inverse Heusler Mn₂FeGa (F-43m, #216), -2% biaxial strain in the (001) plane
functional: PET-OMat-S (machine-learned potential)
average volume per atom: 11.8 Å³ per atom

Pb₃Sn₃Se₂Te₄ (C2/m, #12), +1.5% biaxial strain in the (010) plane
functional: PBEsol
average volume per atom: 31.2 Å³ per atom

BeZn₂SeTeS (Cm, #8)
functional: PBEsol
average volume per atom: 21.1 Å³ per atom

ordered In₀.₅Al₀.₅Bi (I-42d, #122)
functional: PET-MAD-S 1.6 (machine-learned potential)
average volume per atom: 35.1 Å³ per atom